Computed values

| Formula | Case | Functional | Remark | Result |
|---|---|---|---|---|
| shorted Hf₀.₅Zr₀.₅O₂-based FeCAP (Pca21 phase, (111) orientation) with Rh(111) electrodes | 6 cation planes thick, ordered alloy, fcc Rh strained to fit the film, abrupt single-domain model, polarization counted from cubic fluorite, polarized from bottom to top, with one O vacancy just under cation plane 2 from the bottom (by its place in the cubic fluorite), on a site that is threefold in the bulk, one per 45 Å², neutral cell | PBEsol on r²SCAN+rVV10 geometries | not checked against measurements; the defect is spread over several sites | vacancy creation energy referred to O₂ at 0 K, with no correction 4.19 eV |
| zero-bias MIM junction of FE Hf₀.₅Zr₀.₅O₂(001) (Pca2_1) with Mo(110) on both sides | 8 cation planes thick, ordered alloy, bcc Mo strained to fit the film, abrupt single-domain model, polarization counted from cubic fluorite, polarized from bottom to top, with one O vacancy between cation planes 2 and 3 from the bottom, on a site that is fourfold in the bulk, one per 79 Å², neutral cell | r²SCAN+rVV10 | not checked against measurements | vacancy creation energy referred to O₂ at 0 K, with no correction 6.43 eV; defect-induced Bader electron gain of the bottom electrode's own atoms 0.03; number of electrons accepted from the defect by the atoms of the top electrode itself, from Bader charge analysis 0.01 |
| zero-bias junction of FE Hf₀.₅Zr₀.₅O₂(001) (Pca2_1) with Ti-terminated TiN(111) on both sides | 8 cation planes thick, ordered alloy, rock-salt TiN strained to fit the film, abrupt single-domain model, polarization counted from cubic fluorite, polarized from bottom to top, with one O vacancy between cation planes 1 and 2 from the bottom, on a site that is fourfold in the bulk, one per 79 Å², neutral cell | PBEsol with a finer k-mesh on r²SCAN+rVV10 geometries | not checked against measurements; the film became distorted at an interface | vacancy creation energy referred to O₂ at 0 K, with no correction 5.88 eV |